First-principles data

[r2SCAN meta-GGA] O-vacancy defect with NH added, near the a-SiO2/a-InGaZnO4 heterointerface, depth in a-SiO2 = 5.6 Å, relative to interface 1 (remark: one site in one model; not checked against measurements): energy of the passivating reaction with atom exchange against N2 and H2 molecules (negative when exothermic), Fermi level mid-gap in amorphous InGaZnO4 = 0.60 eV, passivation energy by reaction with NH3 and release of H2, negative if exothermic, Fermi level at midgap of amorphous InGaZnO4 = 1.59 eV
[r2SCAN meta-GGA] O vacancy with added NH near the interface of amorphous Al2O3 on bixbyite In2O3(001), depth in a-Al2O3 = 0.1 Å, relative to interface 1 (remark: one site in one model; a nearby site is lower; a lower state of another sort isn't counted; a lower structure may be missing; not checked against measurements): passivation reaction energy (negative if exothermic) exchanging atoms with N2 molecules and H2 molecules (Fermi level at mid-gap of bixbyite In2O3) = 1.46 eV, passivation reaction energy (negative if exothermic) from NH3, releasing H2 (Fermi level at mid-gap of bixbyite In2O3) = 2.45 eV
[r2SCAN meta-GGA] an O vacancy with added NH near the interface of amorphous HfO2 on amorphous In2O3, 0.6 Å into the amorphous In2O3 from interface 1 (remark: one site in one model; a lower structure may be missing; the passivant doesn't stay bonded at the defect; includes a wider rearrangement of the stack; not checked against measurements): energy of the passivating reaction with atom exchange against N2 and H2 molecules (negative when exothermic), Fermi level mid-gap in amorphous In2O3 = 0.80 eV, passivation energy by reaction with NH3 and release of H2, negative if exothermic, Fermi level at midgap of amorphous In2O3 = 1.79 eV
[HISS] Si dangling bond (backed by three O) with added NH2 near the interface of SiO2 on Si(001), depth in a-SiO2 = 3.1 Å, relative to interface 1 (remark: one site in one model; the site was built around H, so may be tight; a lower structure may be missing; not checked against measurements): passivation reaction energy (negative if exothermic) exchanging atoms with N2 molecules and H2 molecules (Fermi level at mid-gap of Si) = -4.02 eV, NH3 passivation energy E_pass with 1/2 H2 evolved (E_F = E_v + E_g/2 of Si, exothermic if negative) = -2.79 eV
[HISS] regular Si-Si bond with added NH near the interface of Si4O5N2 on Si(001), depth in Si = 1.0 Å, relative to interface 1 (remark: one site in one model; a lower structure may be missing; not checked against measurements): passivation reaction energy (negative if exothermic) exchanging atoms with N2 molecules and H2 molecules (Fermi level at mid-gap of Si) = -2.08 eV, passivation reaction energy (negative if exothermic) from NH3, releasing H2 (Fermi level at mid-gap of Si) = -0.85 eV